Computed values

[r2SCAN] AgCd7Mg8Te16 (100) surface in P1: surface energy per unit area = 0.3 J/m2
[r²SCAN+rVV10] Ag2O7S2 (20-1) surface in C2/c: surface energy per unit area = 0.5 J/m2
[r2SCAN] Cr2FeO4 (001) surface in I4_1/amd (remark: may be polar): surface energy per unit area = 1.5 J/m2
[r²SCAN+rVV10] BiScTh (110) surface in I4/mmm: surface energy per unit area = 1.2 J/m2
[LDA] Ra7Ba25O32 in Pm-3m, (100) surface: surface energy per unit area = 0.4 J/m2
[r2SCAN] cubic quadruple perovskite CaMn7O12 (321) surface: surface energy per unit area = 1.3 J/m2
[r2SCAN] BaO7Sn2Sr2 (110) surface in P4_2/mnm: surface energy per unit area = 1.1 J/m2
[r2SCAN] CrLaO6Te (10-12) surface in P-31c: surface energy per unit area = 1.2 J/m2